First-principles data

Q: What does LAK ΔSCF on r2SCAN geometries give for an In atom (neighbours O at 2.09, 2.13, 2.15, 2.24, 2.25 and 2.26 Å; nearest metal Ga at 2.89 Å; 2.22 Å from the defect) at an O vacancy (charge +2; the missing O was bonded to 3 In; nearest metals In at 2.2 Å, In at 2.3 Å, In at 2.4 Å, Zn at 2.8 Å and Ga at 3.4 Å) in amorphous InGaZnO4 (cooled at 3 K/ps) (remark: not checked against measurements; a learned potential made the glass; includes a lasting rearrangement of the glass; without the cell's charged background, about 0.2 eV higher per unit of positive charge)?
A: The core-level In 3d binding-energy shift (relative to its element's mean in the defect-free film) is -0.01 eV.

Q: What does PBEsol ΔSCF on r2SCAN+rVV10 geometries give for a C atom (in CO2; bonded to 2 O, and to C of the surface) of reacted CO2 (turned into C2H3O2 (with CH3 from the slab, on Si)) on trimethylsilylated α-cristobalite SiO2(101) (2.4 OSiMe3/nm², 2.4 OH/nm²) (coverage 0.61 per nm²) (remark: its lab check passed, but had no case like this; one of several forms of this termination; other products may be lower; less sure, as electrons probably drifted into a level that the hole pulls down)?
A: The core-level C 1s binding energy (from the vacuum level of the adsorbate-free surface, calibrated to one measured line) is 293.93 eV.